Simulation summary

Within PW6B95-D3(BJ)//ωB97X-D3(BJ), ZrCl₄ + Si₂Cl₆ → Zr(SiCl₃)Cl₃ + SiCl₄ (silylation, gas phase) (remark: not checked against measurements; an atom bridges the metal and another atom in the product) is found to have a Δ_rH(298 K) of 93.5 kJ mol⁻¹.
the ligand-exchange pathway from Sn(C₂H₅)₂(CH₃)₂ + Zn(C₂H₅)₂ to Sn(C₂H₅)₃(CH₃) + Zn(C₂H₅)(CH₃) in the gas phase was studied in r2SCAN-D4//ωB97X-D3(BJ) (remark: not checked against measurements), where its Δ_rH(298 K) equals -7.7 kJ mol⁻¹.
the gas-phase protolysis WBr3I2 + HI → WBr2I3 + HBr was studied in ωB97M-V//ωB97X-D3(BJ) (remark: this method missed its lab check on transition metals' reaction enthalpies; strong spin-orbit coupling is left out), where its Δ_rH(298 K) equals 8.9 kJ mol⁻¹, its reaction free energy ΔG at 100 °C and 1 bar equals 7.4 kJ mol⁻¹, its reaction free energy ΔG at 200 °C and 1 bar equals 7.1 kJ mol⁻¹, its reaction free energy ΔG at 300 °C and 1 bar equals 6.9 kJ mol⁻¹ and its reaction free energy ΔG at 400 °C and 1 bar equals 6.7 kJ mol⁻¹.
Within r2SCAN-D4//ωB97X-D3(BJ), the gas-phase abstraction Cu(P(CH3)3)(acac) + H → Cu(P(CH2)(CH3)2)(acac) + H2 (acac: acetylacetonate) (remark: the same calculation in ωB97M-V missed its lab check on transition metals' reaction enthalpies) is found to have a Δ_rH(298 K) of -41.1 kJ mol⁻¹.